First-principles data

gas-phase reaction SnH3(SH) → SnH3 + SH / a collision-limit estimate on PBE0-D3(BJ) (remark: not checked against measurements) / upper bound on log10(k∞/s⁻¹) at 200 °C: -16.5 / upper bound on log10(k∞/s⁻¹) at 300 °C: -10.7 / upper bound on log10(k∞/s⁻¹) at 400 °C: -6.7
gas-phase reaction GaMe2(NHiPr) → GaMe2 + NHiPr / a collision-limit estimate on ωB97M(2)//PBE0-D3(BJ) (remark: not checked against measurements) / upper bound on log10(k∞/s⁻¹) at 200 °C: -21.4 / upper bound on log10(k∞/s⁻¹) at 300 °C: -14.1 / upper bound on log10(k∞/s⁻¹) at 400 °C: -9.1
the gas-phase reaction Cu(hfac)2(OMe2) → Cu(hfac)2 + Me2O, hfac: hexafluoroacetylacetonato / a collision-limit estimate on r2SCAN-D4//PBE0-D3(BJ) (remark: not checked against measurements) / upper bound on log10(k∞/s⁻¹) at 200 °C: 12.0 / upper bound on log10(k∞/s⁻¹) at 300 °C: 13.0
gas-phase reaction AlMe2(iPr) → AlMe2 + iPr / a collision-limit estimate on r2SCAN-D4//PBE0-D3(BJ) (remark: not checked against measurements) / upper bound on log10(k∞/s⁻¹) at 200 °C: -10.7 / upper bound on log10(k∞/s⁻¹) at 300 °C: -5.6 / upper bound on log10(k∞/s⁻¹) at 400 °C: -2.0
gas-phase reaction AlCl2(OSiH3) → AlCl2 + OSiH3 / a collision-limit estimate on ωB97M-V//PBE0-D3(BJ) (remark: not checked against measurements) / upper bound on log10(k∞/s⁻¹) at 200 °C: -42.9 / upper bound on log10(k∞/s⁻¹) at 300 °C: -32.2 / upper bound on log10(k∞/s⁻¹) at 400 °C: -24.7
gas-phase reaction BH2(OH) → BH(OH) + H / a collision-limit estimate on CCSD(T)//PBE0-D3(BJ) (remark: not checked against measurements) / upper bound on log10(k∞/s⁻¹) at 200 °C: -31.3 / upper bound on log10(k∞/s⁻¹) at 300 °C: -22.9 / upper bound on log10(k∞/s⁻¹) at 400 °C: -17.0
gas-phase reaction [In(SiH3)3]2 → 2 In(SiH3)3 / a collision-limit estimate on r2SCAN-D4//PBE0-D3(BJ) (remark: not checked against measurements) / upper bound on log10(k∞/s⁻¹) at 200 °C: 10.2 / upper bound on log10(k∞/s⁻¹) at 300 °C: 11.7 / upper bound on log10(k∞/s⁻¹) at 400 °C: 12.8
gas-phase reaction [Ti(NCO)4]2 → 2 Ti(NCO)4 / a collision-limit estimate on ωB97M-V//PBE0-D3(BJ) (remark: not checked against measurements; at the collision or kT/h limit) / upper bound on log10(k∞/s⁻¹) at 200 °C: 13.0 / upper bound on log10(k∞/s⁻¹) at 300 °C: 13.1